Simulation summary

PBEsol, harmonic run on Cs2TlIrBr6 (space group Fm-3m), element: Cs finished: root-mean-square displacement of Cs along one axis at 298 K by PBEsol = 0.234 Å